tetragonal PbB2S4 in I422
functional: r2SCAN
density: 4.376 g/cm³
mean distance to the nearest neighbour: 2.096 Å
lattice constant a: 7.237 Å
lattice constant c: 5.174 Å
mean distance from S to its 2 nearest neighbours: 1.932 Å

Ir7Cu in Fm-3m
functional: GFN1-xTB (tight binding)
longitudinal speed of sound in a polycrystal: 4.022 km/s
transverse speed of sound in a polycrystal: 2.188 km/s
elastic Debye temperature: 294.7 K

Heusler-type trimanganese silicide, uniaxially strained by -2.4% along [001]
functional: r2SCAN
remark: doubtful
energy relative to the unstrained cell: 4.928 meV/atom
uniaxial stress, positive in tension: -6.160 GPa

GaAl2Sb3 in C222
functional: PET-OMAD-S (machine-learned potential)
mean lattice thermal conductivity at 300 K: 28.76 W/(m K)
mean lattice thermal conductivity at 300 K with a single isotope of each element: 29.25 W/(m K)

triclinic AuAgBr2Cl2 in P-1
functional: HSE06+D3(BJ)
mean electron effective mass: 0.85 m_e

monoclinic GaInS2Se in Cm, +1.5% isotropic strain within the (001) plane
functional: HLE17
theoretical smallest direct gap: 1.011 eV

MnAu5 in P-62m, at 6 GPa
functional: PBEsol
lowest optical phonon at the zone centre (negative if imaginary): 58.89 cm⁻¹

SrCa2Te2Se in C2/m
functional: r2SCAN
theoretical band gap: 2.0 eV